Computed values

Formula; Space group; Case; Method; Remark; Result
TiNbGe₂; No. 65; -; DFT (PBEsol); -; "lattice constant a 3.610 Å; lattice constant b 4.681 Å; lattice constant c 7.584 Å; density 7.412 g/cm³; mean distance to the nearest neighbour 2.599 Å; shortest distance between two atoms 2.579 Å"
Li₂AgSb; No. 63; (100) face, d_slab = 8.1 Å; revPBE+D3(BJ); doubtful: it includes the strain energy of another functional's geometry; surface energy 0.83 J/m²
Co₄Cu₃; No. 156; -; DFT (r2SCAN); -; "density of states within about 0.4 eV of the Fermi level 0.592 states/eV per atom; spin polarisation near the Fermi level -52.77 %; largest spin moment on one atom 1.891 μB"
chromium(III) tantalate; No. 31; (100) face, d_slab = 4.5 Å; WC; -; magnetic moment 0.50 μB per atom
ordered ZnS₀.₅Se₀.₅; No. 115; Vac(Zn)⁰ defect, supercell of 32 atoms; DFT (PBE); doubtful: the moment doesn't fit the electron count, so bands are partly filled on this k-mesh; "net spin moment of the cell 0.886 μB; largest spin moment on one atom 0.145 μB"
As₂Sb₂Se₃Te₃; No. 8; free-standing 2D crystal, number of layers: 1; PBE+D3(BJ); -; formation energy 0.09 eV per atom
bismuth oxytelluride; No. 12; -; DFT (PBEsol); -; calculated band gap 0.00 eV
VNbC₂; No. 187; (112̄0) face, d_slab = 4.4 Å; DFT (r2SCAN); -; surface energy 2.56 J/m²
zinc-blende gallium monophosphide; No. 216; Cuᵢ⁰ defect, supercell of 32 atoms; DFT (PBE); -; largest shift of a host atom 0.047 Å
ordered Al₀.₇₅Ga₀.₂₅N; No. 215; -; SevenNet-l3i5+D3(BJ) (machine-learned potential); -; volume 10.7 Å³ per atom
Cd₂ZnSTe₂; No. 44; -; HSE06@PBE; -; calculated band gap 1.46 eV
Hf2CN; R-3m; neutral C-on-N antisite, 28-atom cell, from the pure elements; AM05; doubtful: it includes the strain energy of another functional's geometry; formation energy 1.65 eV